Simulation summary

When gaseous Ga(iPr) (name: isopropylgallium) is calculated with PBE0-D3(BJ)//ωB97X-D3(BJ), the vertical ionization potential is 7.23 eV. When gaseous Ru(dmbd) (name: (2,3-dimethylbutadiene)ruthenium) is calculated with B2GP-PLYP-D3(BJ)//ωB97X-D3(BJ) (remark: not checked against measurements), the vertical ionization potential is 6.26 eV, the adiabatic ionization energy (AIE) is 6.15 eV, the vertical electron affinity is 0.31 eV, the EA (adiabatic) is 0.35 eV and the anion VDE is 0.33 eV. We ran B2GP-PLYP-D3(BJ)//ωB97X-D3(BJ) on gaseous SnMe(SiH3) (name: methyl(silyl)tin) (remark: not checked against measurements) and found that its vertical ionization potential is 7.97 eV, its adiabatic ionisation potential (AIP) for forming the rearranged cation is 7.06 eV, its vertical electron affinity is 1.20 eV, its EA (adiabatic) is 1.32 eV and its anion VDE is 1.38 eV. When gaseous CrO3 (name: chromium trioxide) is calculated with r²SCAN-D4//ωB97X-D3(BJ) (remark: not checked against measurements; the double hybrid and the other functionals disagree), the vertical ionization potential is 11.65 eV, the vertical electron affinity is 3.30 eV, the EA (adiabatic) is 3.61 eV and the anion VDE is 3.72 eV. We ran r²SCAN-D4//ωB97X-D3(BJ) on gaseous GaF2Cl (name: chlorodifluorogallium) (remark: this method's mean absolute error is over its lab check's limit) and found that its vertical ionization potential is 12.55 eV. When gaseous AlH3(NMe3) (name: trihydrido(trimethylamine)aluminium) is calculated with B2GP-PLYP-D3(BJ)//ωB97X-D3(BJ) (remark: not checked against measurements), the vertical ionization potential is 9.73 eV and the adiabatic ionization energy (AIE) is 8.55 eV. We ran B2GP-PLYP-D3(BJ)//ωB97X-D3(BJ) on gaseous Co(CO)2(NO)(OH2) (name: aquadicarbonyl(nitrosyl)cobalt) (remark: not checked against measurements) and found that its vertical ionization potential is 7.73 eV, its adiabatic ionization energy (AIE) is 6.75 eV, its electron affinity (adiabatic, anion in loosely held pieces) is 1.50 eV and its vertical electron detachment energy of the weakly bound anionic fragment complex is 2.29 eV. When gaseous Ru(chd)(CO)2 (name: dicarbonyl(1,3-cyclohexadiene)ruthenium) is calculated with ωB97M-V//ωB97X-D3(BJ) (remark: not checked against measurements), the vertical ionization potential is 7.84 eV, the adiabatic ionization energy (AIE) is 6.70 eV, the vertical electron affinity is 0.84 eV, the EA (adiabatic) is 1.12 eV and the anion VDE is 1.40 eV. When gaseous AlH(CF3) (name: hydrido(trifluoromethyl)aluminium) is calculated with B2GP-PLYP-D3(BJ)//ωB97X-D3(BJ) (remark: not checked against measurements), the vertical ionization potential is 8.60 eV, the adiabatic ionisation potential (AIP) for forming the rearranged cation is 6.08 eV, the vertical electron affinity is 1.31 eV, the EA (adiabatic) is 1.75 eV and the anion VDE is 2.14 eV. We ran CCSD(T)//ωB97X-D3(BJ) on gaseous IrO2H2 (name: dihydridodioxoiridium) (remark: not checked against measurements) and found that its vertical ionization potential is 9.21 eV, its adiabatic ionization energy (AIE) is 9.03 eV and its vertical electron affinity is 1.41 eV. When gaseous WH (name: tungsten monohydride) is calculated with ωB97M-V//ωB97X-D3(BJ) (remark: not checked against measurements; includes a large, rough spin-orbit shift), the vertical ionization potential is 7.93 eV, the adiabatic ionization energy (AIE) is 7.92 eV, the vertical electron affinity is 0.97 eV, the EA (adiabatic) is 0.99 eV and the anion VDE is 1.00 eV. When gaseous WI (name: tungsten monoiodide) is calculated with r²SCAN-D4//ωB97X-D3(BJ) (remark: not checked against measurements; includes a large, rough spin-orbit shift), the vertical ionization potential is 7.67 eV and the adiabatic ionization energy (AIE) is 7.63 eV. We ran B2GP-PLYP-D3(BJ)//ωB97X-D3(BJ) on gaseous GeH2(CF3) (name: dihydrido(trifluoromethyl)germanium) (remark: not checked against measurements) and found that its vertical ionization potential is 9.34 eV, its adiabatic ionization energy (AIE) is 8.37 eV, its vertical electron affinity is 1.63 eV, its EA (adiabatic) is 2.38 eV and its anion VDE is 3.04 eV. We ran B2GP-PLYP-D3(BJ)//ωB97X-D3(BJ) on gaseous Sn(OAc) (name: (acetato)tin) (remark: not checked against measurements) and found that its vertical ionization potential is 6.67 eV, its adiabatic ionization energy (AIE) is 6.55 eV, its vertical electron affinity is 0.38 eV, its adiabatic EA with rearrangement of the anion is 0.79 eV and its vertical photodetachment energy of the anion in its rearranged form is 1.37 eV. We ran ωB97M-V//ωB97X-D3(BJ) on gaseous RuOBr4 (name: tetrabromooxoruthenium) (remark: not checked against measurements) and found that its vertical ionization potential is 9.80 eV, its adiabatic ionisation potential (AIP) for forming the rearranged cation is 9.26 eV and its EA (adiabatic) is 4.54 eV. We ran B2GP-PLYP-D3(BJ)//ωB97X-D3(BJ) on gaseous GeMe2F2 (name: difluorodimethylgermane) (remark: not checked against measurements) and found that its vertical ionization potential is 11.33 eV and its adiabatic ionization energy (AIE) is 10.51 eV.